Computed values

Formula	Space group	System	Method	Remark	Result
BaAu3Ge	I4mm	-	r2SCAN meta-GGA	-	density 11.34 g/cm³; mean distance to the nearest neighbour 2.738 Å; lattice constant a 4.810 Å; lattice constant c 10.14 Å; mean distance from the Ge site to its 5 nearest neighbours 2.576 Å
cubic BAs	-	(110) biaxial strain, ε = +2%	DFT-LDA	-	energy relative to the unstrained cell 11.85 meV/atom; mean in-plane stress, positive in tension 7.013 GPa
YGa4BN6	P3m1	-	SevenNet-l3i5 (machine-learned potential)	-	lowest optical phonon at the zone centre (negative if imaginary) -173.4 cm⁻¹
ordered BCl0.5Br2.5	Pm	-	vdW-DF	-	formation energy -0.86 eV per atom
Ti3NiRh2	P4/mmm	-	PET-OMat-S (machine-learned potential)	-	shear modulus (Hill average) 44.18 GPa; Young's modulus (Hill average) 122.2 GPa; elastic constant C11 234.9 GPa; elastic constant C12 132.7 GPa; elastic constant C13 156.2 GPa; elastic constant C33 209.2 GPa
Ti3WNi2	P4/mmm	-	WC	-	density of states within about 0.2 eV of the Fermi level 1.190 states/eV per atom
ZnHg5Se4Te2	P3m1	-	HSE06 hybrid DFT	-	formation energy -0.34 eV per atom
IrPt	P4/nmm	-	PET-OMAD-S (machine-learned potential)	-	volume 14.5 Å³ per atom
Pb2HfZrO6	Imm2	-	DFT (PBEsol)	-	electron effective mass 0.38 electron masses
ordered Rb0.5K0.5O3	C2/m	-	MACE-MPA-0 (machine-learned potential)	doubtful: it relaxed to a cell whose proportions differ from the given one's by over 8%	lowest optical phonon at the zone centre (negative if imaginary) -46.28 cm⁻¹
L12 MnNi3	Pm-3m	(001) biaxial strain, ε = +0.8%	MACE-MPA-0 (machine-learned potential)	without LO-TO splitting	highest zone-center phonon 263 cm⁻¹
Hg2AgInSe4	I-42m	-	r2SCAN meta-GGA	without LO-TO splitting	highest zone-center phonon 200 cm⁻¹
Y2H2ClI3	P3m1	-	HSE06+D3	without LO-TO splitting	highest zone-center phonon 1011 cm⁻¹
β-Al2TiO5	Cmcm	uniaxial strain ε = +2.4% along [010]	MACE-MPA-0 (machine-learned potential)	-	volume 10.6 Å³ per atom
CaAgRhH6	F-43m	uniaxial strain ε = +1.5% along [001]	r2SCAN meta-GGA	-	energy relative to the unstrained cell 0.490 meV/atom; uniaxial stress, positive in tension 1.092 GPa
K2SeI4	I4/mmm	shear strain of +2.25% between the [001] and [110] directions	r2SCAN-L	-	energy relative to the unstrained cell 0.266 meV/atom; shear stress 0.085 GPa
La5ScIn2N2	I4/mmm	-	HISS	doubtful: the cell and its end members may not have kept one structure	energy of mixing from Sc3InN and La3InN in the Pm-3m structure 37.97 meV/atom
KSiH3	P2_1/m	-	DFT (PBEsol)	-	bulk modulus 14 GPa
HfTiCu	I4mm	+1.5% uniaxial strain along [100]	HSE06 hybrid DFT	-	volume 17.2 Å³ per atom
BaMgO2	P4/nmm	at 12 GPa	r2SCAN meta-GGA	-	volume 13.7 Å³ per atom
InGa5Sb5As	P3m1	-	TM	doubtful: it includes the strain energy of another functional's geometry	formation energy -0.08 eV per atom
YCuMnGe2	I-4m2	uniaxial strain ε = -1.5% along [110]	PBEsol+SOC	-	density of states within about 0.2 eV of the Fermi level 0.517 states/eV per atom; largest spin moment on one atom 3.064 μB; largest orbital moment on one atom, in size 0.013 μB
InAl2N3	P-3m1	at 1.5 GPa	WC	-	volume 9.7 Å³ per atom
Hf2TiCoV4Ge4	Amm2	-	DFT (PBEsol)	-	density of states within about 0.4 eV of the Fermi level 0.743 states/eV per atom